{"formula": "Rb₃NbO₈", "sg": "I4̄2m", "xc": "DFT (r2SCAN)", "largest clamped film e31f [C/m²]": 0.47, "largest harvesting figure [GPa]": 2.4}